Calculated properties

Formula, Space group, Method, Remark, "E_mix (ref. HgZn5S4Se2 and HgMg5S4Se2, both Cm) [meV per atom]"
ZnMg4HgS4Se2, Cm, PW91, doubtful: it includes the strain energy of another functional's geometry, 9.117